Calculations on a neutral nickel-on-platinum antisite (Ni_Pt) in PtNiSi₂ (P4mm, #99) (supercell of 32 atoms) with GGA-PBE yield an average DOS within approximately ±0.4 eV of the Fermi level of 0.259 states/eV per atom.
Calculations on a neutral Hf vacancy in HfZr2CN2 (P3m1) (24-atom cell) with GGA-PBE yield an average DOS within approximately ±0.4 eV of the Fermi level of 0.191 states/eV per atom.
With GGA-PBE, we obtain for Mo substituting for Ti in HfTi2N3 (P-3m1) (25% Mo) an average DOS within approximately ±0.4 eV of the Fermi level of 0.447 states/eV per atom.
With LDA, we obtain for theta-CuGa₂ an average DOS within approximately ±0.4 eV of the Fermi level of 0.239 states/eV per atom.
Calculations on a neutral O interstitial in WTiSi2 (Imm2) (32-atom cell) with GGA-PBEsol yield an average DOS within approximately ±0.4 eV of the Fermi level of 0.495 states/eV per atom.
Calculations on a neutral vacancy on the magnesium sublattice (V_Mg) in Mg₂PtAg (P4/mmm, #123) (supercell of 32 atoms) with GGA-PBEsol yield an average DOS within approximately ±0.4 eV of the Fermi level of 0.320 states/eV per atom.
With GGA-PBE, we obtain for the (11-20) surface of NiAs-type NiBi (P63/mmc) (8.2 Å film) an average DOS within approximately ±0.4 eV of the Fermi level of 0.766 states/eV per atom.
Calculations on Co3Au (Pm-3m) with GGA-PBE yield an average DOS within approximately ±0.4 eV of the Fermi level of 1.139 states/eV per atom, a spin polarisation in the vicinity of the Fermi level of -74.70 %, a Hill-averaged shear modulus GH of 91.11 GPa, a VRH-averaged elastic modulus E of 233.9 GPa, a highest Γ-point phonon frequency of the simulation cell of 223.1 1/cm and a largest atomic spin magnetic moment of 1.754 Bohr magnetons.
Calculations on a neutral Te vacancy in Y2TeSe (R-3m) (28-atom cell) with GGA-PBE yield an average DOS within approximately ±0.4 eV of the Fermi level of 0.483 states/eV per atom.
Calculations on WMoN₂ (P6₃/mmc, #194) with optB88-vdW yield an average DOS within approximately ±0.4 eV of the Fermi level of 0.399 states/eV per atom.
Calculations on SrGa₄ (I4/mmm, #139) with optB88-vdW yield an average DOS within approximately ±0.4 eV of the Fermi level of 0.238 states/eV per atom.
With r2SCAN+SOC, we obtain for Th4CdCu (I422) an average DOS within approximately ±0.4 eV of the Fermi level of 1.092 states/eV per atom.
With revPBE+D3(BJ), we obtain for chlorine substituting for oxygen (Cl_O) in CuO (P4₂/mmc, #131) (12.5% Cl doping, +1% biaxial strain in the (001) plane) an average DOS within approximately ±0.4 eV of the Fermi level of 0.604 states/eV per atom.
With GGA-PBEsol, we obtain for a neutral vacancy on the palladium sublattice (V_Pd) in FePd (P6₃/mmc, #194) (supercell of 36 atoms) an average DOS within approximately ±0.4 eV of the Fermi level of 0.928 states/eV per atom, a spin polarisation in the vicinity of the Fermi level of -60.21 %, a total spin moment per cell of 56.66 Bohr magnetons and a largest atomic spin magnetic moment of 2.880 Bohr magnetons.
Calculations on δ-MoN (P6₃mc, #186) with LDA yield an average DOS within approximately ±0.4 eV of the Fermi level of 0.387 states/eV per atom.
With GGA-PBEsol, we obtain for Hf₄CN₃ (R3̄m, #166) an average DOS within approximately ±0.4 eV of the Fermi level of 0.262 states/eV per atom.
With r²SCAN, we obtain for Sb substituting for Sn in SnSi3C2Ge2 (P3m1) (1 in 4) an average DOS within approximately ±0.4 eV of the Fermi level of 0.141 states/eV per atom.
Calculations on SrAg₂Ga (R3̄m, #166) with GGA-PBE (remark: doubtful) yield an average DOS within approximately ±0.4 eV of the Fermi level of 0.467 states/eV per atom.
Calculations on a neutral vacancy on the yttrium sublattice (V_Y) in YSc₂N₃ (P3̄m1, #164) (supercell of 36 atoms) with GGA-PBEsol (remark: doubtful) yield an average DOS within approximately ±0.4 eV of the Fermi level of 0.298 states/eV per atom.
With GGA-PBEsol, we obtain for Pt₂Ni₅ (R3̄m, #166) an average DOS within approximately ±0.4 eV of the Fermi level of 1.468 states/eV per atom, a spin polarisation in the vicinity of the Fermi level of -61.58 % and a largest atomic spin magnetic moment of 0.733 Bohr magnetons.
Calculations on α-Mg with GGA-PBE yield an average DOS within approximately ±0.4 eV of the Fermi level of 0.395 states/eV per atom.
Calculations on germanium substituting for silicon (Ge_Si) (next to 2 Hf, 3 Mo, 6 Si and 1 Ti) in HfTiMo₂Si₄ (Pmm2, #25) (Ge doping level: 25%) with GGA-PBE yield an average DOS within approximately ±0.4 eV of the Fermi level of 0.625 states/eV per atom.
Calculations on phosphorus substituting for nitrogen (P_N) (site 2 of 2) in HfWN (P31m, #157) (1 of 9 replaced) with r²SCAN yield an average DOS within approximately ±0.4 eV of the Fermi level of 0.324 states/eV per atom.
Calculations on a substitutional niobium impurity (Nb_W) in W (Nb doping level: 3.12%) with r²SCAN yield an average DOS within approximately ±0.4 eV of the Fermi level of 0.396 states/eV per atom.